First-principles data

Within r2SCAN+rVV10 with HSE06 band edges, R-3m B(10-11) on Cmc21 Al4CO4(110) is found to have a valence band lineup (B measured from Al₄CO₄) of 2.27 eV and a conduction band lineup (B measured from Al₄CO₄) of -0.887 eV.
ScNiBi(110) [F-43m] covered by SiC(110) [F-43m] was studied in r2SCAN+rVV10 with HSE06 band edges, where its valence band lineup (SiC measured from ScNiBi) equals -1.84 eV and its conduction band lineup (SiC measured from ScNiBi) equals 0.177 eV.
Ba₂NF(0001) [R-3m] covered by Cs₂O(0001) [R-3m] was studied in r2SCAN+rVV10 with HSE06 band edges, where its valence band lineup (Cs₂O measured from Ba₂NF) equals 0.728 eV and its conduction band lineup (Cs₂O measured from Ba₂NF) equals 1.16 eV.
WSe₂(0001) [P6₃/mmc] covered by BaNiF₆(11-20) [R-3m] was studied in r2SCAN+rVV10 with HSE06 band edges, where its valence band lineup (BaNiF₆ measured from WSe₂) equals -3.52 eV and its conduction band lineup (BaNiF₆ measured from WSe₂) equals -0.952 eV.
Ge(100) [Fd-3m] covered by RbHoS₂(0001) [R-3m], lattice match 2 was studied in r2SCAN+rVV10 with HSE06 band edges (remark: 4f levels left out), where its valence band lineup (RbHoS₂ measured from Ge) equals -0.502 eV and its conduction band lineup (RbHoS₂ measured from Ge) equals 1.98 eV.
R-3c Ga2O3(01-12) on Pna21 MgSiN2(010) was studied in r2SCAN+rVV10 with HSE06 band edges, where its valence band lineup (Ga₂O₃ measured from MgSiN₂) equals -0.889 eV and its conduction band lineup (Ga₂O₃ measured from MgSiN₂) equals -1.84 eV.
P63/mmc WSe2(0001) on R-3c Al2O3(0001) was studied in r2SCAN+rVV10 with HSE06 band edges, where its valence band lineup (WSe₂ measured from Al₂O₃) equals 2.31 eV and its conduction band lineup (WSe₂ measured from Al₂O₃) equals -4.47 eV.
AgCd₂GaS₄(010) [Pmn2₁] covered by Nd₂O₂Te(101) [I4/mmm] was studied in r2SCAN+rVV10 with HSE06 band edges (remark: 4f levels left out), where its valence band lineup (Nd₂O₂Te measured from AgCd₂GaS₄) equals 1.47 eV and its conduction band lineup (Nd₂O₂Te measured from AgCd₂GaS₄) equals 1.41 eV.
Within r2SCAN+rVV10 with HSE06 band edges, Ca₃SiO(100) [Pnma] covered by Y₂SiO₅(20-1) [C2/c] is found to have a valence band lineup (Y₂SiO₅ measured from Ca₃SiO) of -5.62 eV and a conduction band lineup (Y₂SiO₅ measured from Ca₃SiO) of 0.389 eV.
SrS₂(001) [I4/mcm] covered by MoO₃(100) [Pnma] was studied in r2SCAN+rVV10 with HSE06 band edges, where its valence band lineup (MoO₃ measured from SrS₂) equals -2.66 eV and its conduction band lineup (MoO₃ measured from SrS₂) equals -1.83 eV.
Within r2SCAN+rVV10 with HSE06 band edges, AlGaN₂(010) [Pmc2₁] [wurtzite (10-10)] covered by KBr(100) [Fm-3m] is found to have a valence band lineup (KBr measured from AlGaN₂) of -1.29 eV and a conduction band lineup (KBr measured from AlGaN₂) of -0.165 eV.
Within r2SCAN+rVV10 with HSE06 band edges, Zn₃Mo₂O₉(10-2) [P2₁/m] covered by SrGeO₃(10-1) [C2/c], lattice match 2 is found to have a valence band lineup (SrGeO₃ measured from Zn₃Mo₂O₉) of -0.224 eV and a conduction band lineup (SrGeO₃ measured from Zn₃Mo₂O₉) of 0.640 eV.
Within r2SCAN+rVV10 with HSE06 band edges, ScAlN₂(100) [Pmc2₁] [wurtzite (11-20)] covered by ZrO₂(210) [Pca2₁], lattice match 3 is found to have a valence band lineup (ZrO₂ measured from ScAlN₂) of -1.41 eV and a conduction band lineup (ZrO₂ measured from ScAlN₂) of -0.118 eV.
F-43m BP(110) on Fm-3m AgCl(110) was studied in r2SCAN+rVV10 with HSE06 band edges, where its valence band lineup (BP measured from AgCl) equals 1.63 eV and its conduction band lineup (BP measured from AgCl) equals 1.23 eV.
Within r2SCAN+rVV10 with HSE06 band edges, Fm-3m RbI(100) on Pbcn AlTaO4(010) is found to have a valence band lineup (RbI measured from AlTaO₄) of 1.33 eV and a conduction band lineup (RbI measured from AlTaO₄) of 0.950 eV.
ZnSe(110) [F-43m] covered by Ge(110) [Fd-3m] was studied in r2SCAN+rVV10 with HSE06 band edges, where its valence band lineup (Ge measured from ZnSe) equals 1.55 eV and its conduction band lineup (Ge measured from ZnSe) equals -0.120 eV. In experiments on the interface of Ge with ZnSe, the valence band offset is 1.4 eV (in size, no intralayer) and the conduction band offset is 0.51 eV (in size, average value, amorphous and crystalline Ge, photoemission).
Within r2SCAN+rVV10 with HSE06 band edges, P42/mbc SeO2(100) on P63/mmc MoSe2(0001) is found to have a valence band lineup (SeO₂ measured from MoSe₂) of -3.81 eV and a conduction band lineup (SeO₂ measured from MoSe₂) of -0.195 eV.
Within r2SCAN+rVV10 with HSE06 band edges, NaBr(100) [Fm-3m] covered by AlAs(110) [F-43m] is found to have a valence band lineup (AlAs measured from NaBr) of 1.94 eV and a conduction band lineup (AlAs measured from NaBr) of -1.42 eV.
Within r2SCAN+rVV10 with HSE06 band edges, R-3m CaCN2(01-12) on I41/a SrAu2O4(112) is found to have a valence band lineup (CaCN₂ measured from SrAu₂O₄) of 0.277 eV and a conduction band lineup (CaCN₂ measured from SrAu₂O₄) of 2.00 eV.
Within r2SCAN+rVV10 with HSE06 band edges, SrSi₆N₈(010) [Imm2] covered by Lu₂SiO₅(11-1) [C2/c] is found to have a valence band lineup (Lu₂SiO₅ measured from SrSi₆N₈) of -1.84 eV and a conduction band lineup (Lu₂SiO₅ measured from SrSi₆N₈) of 0.237 eV.
Within r2SCAN+rVV10 with HSE06 band edges, ScPtSb(100) [F-43m] covered by Ca₄Sb₂O(001) [I4/mmm] is found to have a valence band lineup (Ca₄Sb₂O measured from ScPtSb) of -1.27 eV and a conduction band lineup (Ca₄Sb₂O measured from ScPtSb) of -0.681 eV.
Within r2SCAN+rVV10 with HSE06 band edges, R-3m RbYS2(10-14) on F-43m TiCoSb(110) is found to have a valence band lineup (RbYS₂ measured from TiCoSb) of -1.74 eV and a conduction band lineup (RbYS₂ measured from TiCoSb) of 0.0782 eV.
InP(100) [F-43m] covered by TlAsS₂(001) [P2₁/c] was studied in r2SCAN+rVV10 with HSE06 band edges, where its valence band lineup (TlAsS₂ measured from InP) equals -0.814 eV and its conduction band lineup (TlAsS₂ measured from InP) equals -0.0400 eV.
YTaO₄(11-1) [P2/c] covered by SiC₂N₄(100) [Pn-3m] was studied in r2SCAN+rVV10 with HSE06 band edges, where its valence band lineup (SiC₂N₄ measured from YTaO₄) equals 1.07 eV and its conduction band lineup (SiC₂N₄ measured from YTaO₄) equals 0.996 eV.
Lu₂O₃(110) [Ia-3] covered by ZrO₂(110) [Fm-3m] was studied in r2SCAN+rVV10 with HSE06 band edges, where its valence band lineup (ZrO₂ measured from Lu₂O₃) equals 0.284 eV and its conduction band lineup (ZrO₂ measured from Lu₂O₃) equals -0.437 eV.
ZrSiO₄(100) [I4₁/amd] covered by WSe₂(0001) [P6₃/mmc] was studied in r2SCAN+rVV10 with HSE06 band edges, where its valence band lineup (WSe₂ measured from ZrSiO₄) equals 3.59 eV and its conduction band lineup (WSe₂ measured from ZrSiO₄) equals -1.49 eV.
BeO(10-10) [P6₃mc] covered by PdF₄(010) [Fdd2] was studied in r2SCAN+rVV10 with HSE06 band edges, where its valence band lineup (PdF₄ measured from BeO) equals -0.740 eV and its conduction band lineup (PdF₄ measured from BeO) equals -7.38 eV.
F-43m GaAs(110) on Pm-3m BaSnO3(100), fit 3 was studied in r2SCAN+rVV10 with HSE06 band edges, where its valence band lineup (GaAs measured from BaSnO₃) equals 2.56 eV and its conduction band lineup (GaAs measured from BaSnO₃) equals 1.28 eV.
Within r2SCAN+rVV10 with HSE06 band edges, P4/nmm TmOI(001) on I-42d MgGeP2(001) (remark: 4f levels left out) is found to have a valence band lineup (TmOI measured from MgGeP₂) of -1.28 eV and a conduction band lineup (TmOI measured from MgGeP₂) of 0.647 eV.
GaSb(111)A [F-43m] covered by CaI₂(0001) [P-3m1] was studied in r2SCAN+rVV10 with HSE06 band edges, where its valence band lineup (CaI₂ measured from GaSb) equals -3.02 eV and its conduction band lineup (CaI₂ measured from GaSb) equals 0.644 eV.
Within r2SCAN+rVV10 with HSE06 band edges, F-43m BP(111)A on P63/mmc MoSe2(0001), fit 2 is found to have a valence band lineup (BP measured from MoSe₂) of 0.0448 eV and a conduction band lineup (BP measured from MoSe₂) of 0.594 eV.
Within r2SCAN+rVV10 with HSE06 band edges, K₃As(0001) [P6₃/mmc] covered by Bi₂Te₃(0001) [R-3m], lattice match 2 is found to have a valence band lineup (Bi₂Te₃ measured from K₃As) of -0.837 eV and a conduction band lineup (Bi₂Te₃ measured from K₃As) of -1.30 eV.